Ba2HgWO6 (space group I4/m) by a calculation of effective masses (r2SCAN on HSE06's structure, without spin-orbit coupling) -> abs(Ev↑ − Ev↓) 0.00 eV
CuScSeS (space group C2/m) by a calculation of effective masses (r2SCAN on HSE06's structure, without spin-orbit coupling) -> abs(Ev↑ − Ev↓) 0.00 eV, r2SCAN mean effective mass m* of the heavier carrier type 1.11 m₀
sodium yttrium molybdate (NaYMo₂O₈) (space group I-4) by a calculation of effective masses (r2SCAN on HSE06's structure, without spin-orbit coupling) -> abs(Ev↑ − Ev↓) 0.00 eV
Al4P2S3 (space group Cmc21) by a calculation of effective masses (r2SCAN on HSE06's structure, without spin-orbit coupling) -> abs(Ev↑ − Ev↓) 0.00 eV
orthorhombic perovskite cadmium metastannate by a calculation of effective masses (r2SCAN on HSE06's structure, without spin-orbit coupling) -> abs(Ev↑ − Ev↓) 0.00 eV, r2SCAN mean effective mass m* of the heavier carrier type 2.55 m₀
perovskite strontium tantalum oxynitride by a calculation of effective masses (r2SCAN on HSE06's structure, without spin-orbit coupling) -> abs(Ev↑ − Ev↓) 0.00 eV, r2SCAN mean effective mass m* of the heavier carrier type 0.50 m₀
Pb₂MgTeO₆ (space group R-3) by a calculation of effective masses (r2SCAN on HSE06's structure, without spin-orbit coupling) -> abs(Ev↑ − Ev↓) 0.00 eV
calcium indate (CaIn₂O₄) (space group Fd-3m) by a calculation of effective masses (r2SCAN on HSE06's structure, without spin-orbit coupling) -> abs(Ev↑ − Ev↓) 0.00 eV